Computed values

Compound; Symmetry; System; Theory; Remark; Result
2H-molybdenum ditelluride; -; molybdenum-site carbon (C_Mo); DD-RSH-CAM; this charge state isn't settled; "nearest-neighbor C-Mo distance (charge state +2) 1.95 Å; off-center distance of the C dopant, charge state +2 2.76 Å; nearest-neighbor C-Mo distance (charge state +1) 1.96 Å; off-center distance of the C dopant, charge state +1 2.74 Å; nearest-neighbor C-Mo distance (charge state 0) 1.95 Å; off-center distance of the C dopant, charge state 0 2.71 Å"
intermediate in the aqueous cleavage of the Si-Cl bond of Si(OH)3-Cl by F⁻; -; "3 further explicit waters, etchant at 1 mol/L, associative path; at this point: adduct"; ωB97M-V/SMD//B3LYP-D4; -; "Si-Cl WBO (bond to leaving group) 0.45; intrinsic atomic orbital partial charge on the central silicon atom 1.84 e; IAO atomic charge on the departing Cl atom -0.65 e; WBI(Si–F, new bond) 0.48"
the reactant complex of the gas-phase reaction Ru(chd)(CO)2 + Si(NH2)(OSiH3)3 → RuH(NHSi(OSiH3)3)(chd)(CO)2; -; "singlet; second reactant: a molecular model of an amino group on oxide; surface modeled: silicon oxynitride; chd: 1,3-cyclohexadiene"; ωB97X-D3(BJ); -; "entropy relative to the separated reactants at 298 K and 1 bar -225.2 J/(mol K); d(Ru–Si) of the additional bond between the reactants 2.39 Å; Mayer bond order of the additional Ru–Si bond between the two reactants 0.73; d(Ru–H) of the additional bond between the reactants 1.64 Å; Mayer bond order of the additional Ru–H bond between the two reactants 0.56; q_Hirshfeld (first reactant fragment) 0.20 e"
germanium; -; substitutional aluminum impurity (Al_Ge), μ_i = μ_i(pure element) for every species; r2SCAN with HSE06 band edges; "an unsure finite-size correction; not checked against measurements"; "formation energy (E_F = E_g/2) -0.06 eV; ground-state defect charge for E_F − E_V = E_g/2 -1 e"
amorphous InGaZnO4 of low density (5.24 g/cm³); -; "Ga atom (bonded to 5 O; 3.30 Å from the defect) at interstitial H (charge -1; as H on metal; nearest metals Ga at 1.6 Å, Zn at 1.8 Å, Ga at 3.0 Å, Zn at 3.2 Å and Ga at 3.3 Å)"; LAK on r2SCAN geometries; "such values missed their lab check; a learned potential made the glass; usually not the lowest form at this charge"; ⁷¹Ga quadrupolar coupling constant C_Q 13.2 MHz
non-crystalline In–Ga–Zn oxide with [In]:[Ga]:[Zn] = 4:1:1; -; O atom (bonded to 3 In and 1 Ga at 2.07 to 2.22 Å), quenched structure 2, no defects; r2SCAN with semicore states; "such values missed their lab check; a learned potential made the glass"; ¹⁷O quadrupole coupling constant (C_Q) -1.99 MHz
Si(NH2)2F-NHSiH3 + H2O reaction in aqueous solution (Si–N cleavage, silicon nitride cluster model); -; in neat water with 6 additional explicit waters, associative route; r2SCAN-D4/SMD//B3LYP-D4; this method missed its lab check; "reactant-complex free energy at 25 °C, referenced to the free reactants 11.1 kJ/mol; ΔG_TS1 relative to the sum of the isolated reactants (Si–O bond making, T = 25 °C) 36.7 kJ/mol; relative Gibbs energy of intermediate 1 (adduct, 25 °C, separated reactants = 0) 23.8 kJ/mol; relative Gibbs energy of the adduct INT2 (25 °C, separated reactants as zero) 37.6 kJ/mol; relative free energy ΔG of the adduct INT3 at 25 °C with the separated reactants as reference -37.8 kJ/mol; free energy of the H-transfer transition state TS4 relative to the isolated reactants at 25 °C 7.2 kJ/mol"
the reaction COOH* → CO* + OH* on Rh(111); -; -; r2SCAN+rVV10//rev-vdW-DF2; "the same calculation in rev-vdW-DF2 missed its lab check; the slab's lower magnetic state isn't used"; E_a from the adsorbed reactant 0.57 eV
interstitial C at the Σ5(310)[001] STGB in CsCl-type RuAl; -; GB solute coverage = 1.18 atoms nm⁻²; RPBE; not checked against measurements; E_seg at the most stable site vs. the same site type in bulk RuAl (negative if bound) -0.80 eV
a-Si3N4 slab terminated by NH2 (4.3 nm⁻²) and NH (4.3 nm⁻²); -; "reaction BuSH → SBu* + H* (by S-H scission, opening one of the surface's Si-N bonds; BuSH = butanethiol), 1.16 nm² slab cell, gas phase at 10 Pa"; transition-state theory on optB88-vdW//r2SCAN+rVV10; "r2SCAN+rVV10 missed its lab check on sticking probabilities; its edge-sharing tetrahedra may be unusually reactive; one patch of a glass that a learned potential made; the product can fall back, so it assumes a further step that takes 1 s; the slab has a lower form; with estimated vibrations"; "base-10 logarithm of the per-site net rate in s⁻¹ at 150 °C, assuming no competing reactions -5.4; base-10 logarithm of the per-site net rate in s⁻¹ at 250 °C, assuming no competing reactions -7.1; base-10 logarithm of the per-site net rate in s⁻¹ at 350 °C, assuming no competing reactions -8.2; base-10 logarithm of the per-site net rate in s⁻¹ at 450 °C, assuming no competing reactions -9.1"
step NH3* + O* → NH2* + OH* on Mo(110) with a preadsorbed O coverage of 10.7 nm⁻²; -; surface cell area 1.12 nm²; rev-vdW-DF2; "the layer has a lower arrangement that the search missed; the layer rearranges into a higher form than its reference, and a lower one may exist"; "d_TS(N-H), breaking bond 1.44 Å; length of the forming H-O bond in the transition state 1.14 Å; TS imaginary mode frequency with a frozen slab (absolute value) 1057 1/cm; q_ads(TS), net Bader charge -1.00 e; ZPE correction to the forward barrier -0.16 eV"
monoclinic hafnium dioxide; P21/c; hafnium-site copper (Cu_Hf), spin state with total moment 1 μB for defect charge 0 and 2 μB for defect charge -1, metastable form of the defect at charge 0; HISS; "the same atoms are lower as another defect; may be a broken-symmetry spin state; the spin is unsure"; "mass-weighted displacement ΔQ between charge states 0 and -1 3.18 amu^½ Å; largest single-atom relaxation between charge states 0 and -1 0.13 Å"